DFT results

KBa2O6I [Fm-3m] / BEEF-vdW / atomic volume 16.8 A^3/atom
Y2O [I4_1/amd] / r²SCAN / atomic volume 20.2 A^3/atom